First-principles data

A Si atom (bonded to 2 O at 1.63 to 1.65 Å and 2 Si at 2.36 to 2.38 Å; bonded to the added O; 0.4 Å into the Si from the Si/SiO2 interface at the channel's lower face) at a Si dangling bond (backed by two Si and one O) with added OH (charge 0; 0.7 Å into the amorphous SiO2 from the Si/SiO2 interface at the channel's lower face) in a stack of HfO$_2$/SiO$_2$ doped with La on (001)-oriented Si was studied in HSE06 ΔSCF (remark: atoms' shifts narrowly missed their lab check; one small model of the interface; the frozen core made Si's shifts 12% too large in test molecules), where its binding-energy shift of the Si 2p photoemission line from its mean position in the defect-free Si interior equals 1.60 eV.
A Si atom (bonded to 3 C at 1.94 to 1.96 Å and 1 Si at 2.59 Å; 1.6 Å from the defect's centre; 0.5 Å into the 4H-SiC from the interface at the Si face (0001) of 4H-SiC) at an O vacancy with added F (charge -1; 0.8 Å into the amorphous SiO2 from the interface at the Si face (0001) of 4H-SiC) in a stack of SiO$_2$/4H-SiC structure with polar interfaces was studied in r2SCAN ΔSCF on HSE06 geometries (remark: atoms' shifts narrowly missed their lab check; one small model of the interface; the passivant doesn't stay bonded at the defect; the frozen core made Si's shifts 12% too large in test molecules), where its Si 2p XPS peak shift toward higher binding energy relative to the mean line inside defect-free 4H-SiC equals -0.36 eV.
Within HSE06 ΔSCF, a Si atom (bonded to 4 O at 1.60 to 1.64 Å; 7.7 Å from the defect's centre; 4.8 Å into the amorphous SiO2 from the other interface) at interstitial H (charge +1; 1.3 Å into the amorphous SiO2 from the interface) in a stack of monoclinic HfO2(001) on amorphous SiO2 (remark: atoms' shifts narrowly missed their lab check; one small model of the interface; the frozen core made Si's shifts 12% too large in test molecules) is found to have a Si 2p core-electron binding energy shift (ΔCEBE), zeroed at the interior average of the amorphous SiO$_2$ film without the defect of -0.09 eV.
Within HSE06 ΔSCF, a Si atom (bonded to 2 Si at 2.34 to 2.36 Å and 1 Ge at 2.49 Å; 2.1 Å from the defect's centre; 7.8 Å into the Si0.75Ge0.25 from the interface) at a Si vacancy (charge -1; spin moment 1 μB; 8.9 Å into the Si0.75Ge0.25 from the interface) in a stack of SiO2 on Si0.75Ge0.25(001) strained to Si (remark: atoms' shifts narrowly missed their lab check; one small model of the interface; the alloy is an ordered stand-in; the mean of any spin-split line; the frozen core made Si's shifts 12% too large in test molecules) is found to have a Si 2p core-level shift relative to the same atom in the defect-free structure of -0.61 eV.